Calculated properties

Cs₄SeS [P4/mmm, tetragonal] / r²SCAN+rVV10 / electron effective mass m* 0.36 m₀
C12H13N3O [P-1] / r²SCAN+rVV10 / electron effective mass m* 12.00 m₀